Computed values

Formula & Space group & Theory & Optical permittivity ε$_{opt}$ & Ionic permittivity & Refractive index & Refractive index anisotropy (Δn) & sub-gap reflectivity R & Electronic contribution to the polarizability [Å³ per formula unit] \\
\hline
Rb2PtH4 & P42/mnm & r2SCAN & 2.73 & 2.64 & 1.65 & 0.024 & 0.060 & 12.6 \\